low cristobalite (silica), neutral hydrogen interstitial defect (H(i)), 24-atom supercell; PBE0@PBE; calculated largest Eg near the Fermi energy: 6.133 eV; calculated energy gap between occupied and unoccupied states: 6.133 eV; net magnetic moment of the simulation cell (spin only): 1 μ_B; largest local magnetic moment (spin contribution): 0.263 μ_B; vs observed: undoped SiO2 (phase not stated): band gap = 9.0 eV (300 K)
Hf3As2S3 [P-62m], neutral S vacancy, 24-atom cell; optB88-vdW (remark: doubtful: the average over energy may be far from the value at the Fermi level itself, and can even change the other way); density of states N(E) averaged over approximately EF ± 0.4 eV: 0.227 states/eV per atom
Pd5Al3 [Pbam], neutral Al-on-Pd antisite (next to 6 Al and 7 Pd), 32-atom cell, Al-rich; PET-OMat-S (machine-learned potential); formation energy: -0.4 eV
InAl3N4 [P3m1], Ti substituting for In, 1 in 4; PBEsol; substitutional energy: -2.7 eV
trigonal Zn2MgCd3O6(10-10) slab [P31m, no. 157], t_film = 10.1 Å; PBEsol; E_vac − E_VBM: 5.9 eV
trigonal GaB2As3 [P3m1, no. 156], cadmium on the boron site (Cd(B)) (site 1 of 4), substitution level 1/16; r²SCAN (remark: doubtful); calculated largest Eg near the Fermi energy: 0.363 eV
hexagonal Ge3Si3N8 [P-6, no. 174], neutral vacancy on the nitrogen sublattice (V(N)) (next to 3 Si), 28-atom simulation cell, with respect to the elemental phases; r2SCAN+rVV10 (remark: doubtful: it includes the strain energy of another functional's geometry); formation energy: 6.3 eV
CaB6 [Pm-3m], (110) surface, 8.8 Å film; r²SCAN; mean nearest-neighbour (NN) spacing: 1.852 Å; height difference between the highest and lowest nuclei in the film: 7.562 Å; minimum atomic pair distance r_min: 1.636 Å
tetragonal Cd4ZnS4Te [I-4m2, no. 119]; PET-OMat-S (machine-learned potential); Voigt–Reuss–Hill shear modulus: 17.96 GPa; modulus of elasticity (Hill average): 48.20 GPa; elastic tensor component C11: 80.41 GPa; elastic tensor component C12: 27.78 GPa; elastic tensor component C13: 44.07 GPa; elastic tensor component C33: 64.84 GPa
monoclinic ZnMgSi2N4 [P2_1, no. 4]; PBE; unit cell dimension a: 5.290 Å; b lattice parameter: 5.059 Å; lattice constant c: 6.397 Å; β (conventional cell): 90.01 °
SrCu2Sb2 [P4/nmm], (100) surface, 11.3 Å film; LDA (remark: doubtful: it includes the strain energy of another functional's geometry); surface formation energy: 0.8 J m-2
K2MoO4 [P-1], Sr substituting for K (site 2 of 2), 1 in 8; r²SCAN; unit cell dimension a: 6.119 Å; b lattice parameter: 6.990 Å; lattice constant c: 7.371 Å; average nearest-neighbor distance at the 6-coordinate dopant site: 2.574 Å; relative variation of the volume per atom: -0.895 %
tetragonal Ti3SrBa2O9 [P4mm, no. 99], gallium on the titanium site (Ga(Ti)) (site 3 of 3), substitution level 1/6; PBE; unit cell dimension a: 3.971 Å; lattice constant c: 12.32 Å; average nearest-neighbor distance at the 5-coordinate dopant site: 2.007 Å; relative variation of the volume per atom: -0.319 %
ZrRe2 [P63/mmc], (10-10) surface, 4.6 Å film; r²SCAN (remark: doubtful: it includes the strain energy of another functional's geometry); surface formation energy: 3.1 J m-2
orthorhombic In2PtSr [Cmcm, no. 63]; PBEsol; V/N: 24 Å³/atom
CoPtNi [P3m1], (11-20) surface, 3.9 Å film; PBEsol; magnetic moment per atom: 1.0 μ_B/atom
orthorhombic perovskite strontium zirconate(001) slab [Pnma, no. 62], t_film = 8.6 Å; rigid-ion Morse (force field); surface formation energy: 1.9 J m-2
rhombohedral PtSn3S8 [R-3m, no. 166]; r²SCAN (remark: doubtful: it includes the strain energy of another functional's geometry); heat of formation: -0.5 eV per atom
rhombohedral NbHf6N7 [R-3m, no. 166]; r²SCAN; density of states N(E) averaged over approximately EF ± 0.4 eV: 0.298 states/eV per atom
rhombohedral Bi4Te2Se [R-3m, no. 166], neutral vacancy on the selenium sublattice (V(Se)), 28-atom simulation cell, with respect to the elemental phases; PET-OMat-S+D3(BJ) (machine-learned potential); formation energy: 1.9 eV
trigonal GeSi2(11-20) slab [P3m1, no. 156], H-terminated 3.9 Å slab; HSE06; E_vac − E_CBM: 2.6 eV
orthorhombic V2Cl(001) slab [C222, no. 21], t_film = 23.0 Å; PBE; electron work function: 4.5 eV
Al2PAs [Cm], neutral P interstitial, 36-atom cell, from the pure elements; WC (remark: doubtful: it includes the strain energy of another functional's geometry); formation energy: 3.4 eV
rhombohedral WSTe [R3m, no. 160]; PET-MAD-S 1.6 (machine-learned potential) (remark: doubtful: it includes the strain energy of another functional's geometry); heat of formation: -0.4 eV per atom